Simulation summary

Compound & Space group & System & Method & Remark & Electron affinity χ [eV] \\
\hline
RbSnCl3 (rubidium tin trichloride) & Amm2 & (010) surface plane, film thickness 19.0 Å & PBEsol+D3 & doubtful: the cells may differ in a second way, such as a distortion that only some of them made, so their differences needn't come from the stated change & 3.24 \\
CdSnO3 & P21/m & (010) surface, 6.5 Å film & HSEsol & - & 4.70 \\